- V2AlC (space group P63/mmc), Os migration by the interstitial mechanism: r2SCAN μ(Os) at the transition state 0 μ_B, transition-state relaxation volume 19.6 Å³, shortest Os-Al interatomic distance at the saddle point 2.21 angstrom, shortest Os-V interatomic distance at the saddle point 2.56 angstrom